## K2YBiTe4 in No. 10
DFT (PBEsol) results
min. optical phonon freq. at Γ (imag. as negative): 35.92 1/cm
average high-frequency dielectric constant: 8.667
static refractive index n(0) averaged over directions: 2.944

## Al3P2As in P3m1, +0.75% uniaxial strain along [1-100]
r²SCANh results
calculated band-gap energy: 2.2 eV